DFT results

Task: estimate the r2SCAN+rVV10 result for AlN (wurtzite), Zn content 16.7% and Zr content 16.7% of cation sites ((0001)-oriented film at -3% biaxial strain, single Al32Zn8Zr8N48 special quasirandom structure).
Answer: effective coordination number of Al 4.0, average length of bonds to Al 1.876 Å, effective coordination number of Zn 3.9, average length of bonds to Zn 2.010 Å, effective coordination number of Zr 3.9 and average length of bonds to Zr 2.042 Å

Q: What does ωB97M-V//ωB97X-D3(BJ) give for gaseous ZrCl3(NHMe) (name: trichloro(methylamido)zirconium) (remark: not checked against measurements)?
A: The vertical IP is 9.75 eV, the adiabatic IP is 9.02 eV, the E(neutral) − E(anion) with both at the neutral equilibrium geometry is 0.51 eV, the AEA is 1.06 eV and the anion vertical electron detachment energy (VEDE) is 1.62 eV.

Task: estimate the DFT-PBEsol result for rutile-phase TiO2 containing 1 Bi in place of Ti and 1 F in place of O per 8 formula units (lowest-energy config. found, zero-stress cell, s.g. Cm, ideal-rutile axes a ≤ b, monodomain, const. strain, 0 K) (remark: the same calculation in r2SCAN+rVV10 missed its lab check; undoped rutile TiO2 comes out much too soft).
Answer: relative permittivity ε_r in the c direction from the D–E chord between ±1 MV/cm 60.1, induced polarization P_ind at E = 1 MV/cm (along c, stiffer polarity) 5.15 μC/cm2, stored energy density at 1 MV/cm along c (stiffer field polarity) 2.56 J/cm³, induced polarization P_ind at E = 1 MV/cm (along c, softer polarity) 5.32 μC/cm2 and energy stored per unit volume at 1 MV/cm with the field along c in the more easily polarised sense 2.67 J/cm³

Q: What does harmonic transition-state theory on r2SCAN+rVV10//rev-vdW-DF2 give for the reaction HCN* → CN* + H* on Si-terminated TaSi2(10-12) (remark: the same calculation in rev-vdW-DF2 missed its lab check on barriers; the surface itself rearranges)?
A: The log10(k_f/s⁻¹) at 200 °C is 3.1, the log10(k_f/s⁻¹) at 300 °C is 5.0, the log10(k_f/s⁻¹) at 400 °C is 6.4, the log10(k_rev/s⁻¹) at 300 °C, per site at unit coverages is 6.6 and the log10 of the reactive sticking coefficient at 300 °C is 0.0.

Q: What does DFT-HSE06 give for Pca2₁ ZrO2 with 6.25% Al on cation sites, compensated by vacancies on 1.56% of O sites (unstressed, one Zr30Al2O63 special quasi-random structure, single-domain, long axis labelled 1, positive 3 along the polarization relative to the fluorite parent phase) (remark: not checked against measurements)?
A: The piezoelectric tensor component e31 is -1.25 C/m2, the piezoelectric tensor component e32 is -1.64 C/m2, the piezoelectric tensor component e15 is -0.18 C/m2 and the piezoelectric tensor component e24 is 0.97 C/m2.

Task: estimate the DFT-r2SCAN result for HfO2 [P21/c, monoclinic] (monoclinic baddeleyite phase, a < b < c, β = 100°, sheared on the (110) plane in the [001] direction, other stresses relaxed to zero).
Answer: minimum eigenvalue of the acoustic tensor at 13.1% shear strain 5.6 GPa

Task: estimate the RPBE//rev-vdW-DF2 result for C2H5(ads) → C2H4(ads) + H(ads) on the Rh(211) surface.
Answer: transition-state energy relative to the adsorbed reactant 0.26 eV

Task: estimate the harmonic transition-state theory on optB88-vdW//rev-vdW-DF2 result for the reaction SiHF2* → SiHF* + F* on Ni-terminated δ-Ni2Si(100) (axes b < a < c) (remark: the same calculation in rev-vdW-DF2 missed its lab check on barriers).
Answer: log10(k_f/s⁻¹) at 200 °C 1.5, log10(k_f/s⁻¹) at 300 °C 3.5, log10(k_f/s⁻¹) at 400 °C 4.8 and log10(k_rev/s⁻¹) at 300 °C, per site at unit coverages 9.6